First-principles data

Formula; Space group; System; Theory; Remark; Result
trigonal Hf3Sn2S5Se5; P3m1; -; DFT-HSE06; -; "calculated largest eigenvalue gap in the neighborhood of the Fermi level 1.022 eV; calculated energy gap between occupied and unoccupied states 1.022 eV"
Cu2SnCl6; -; Au_Cu in a sheet, 1 out of 8; DFT-HSE06; doubtful; calculated largest eigenvalue gap in the neighborhood of the Fermi level 2.436 eV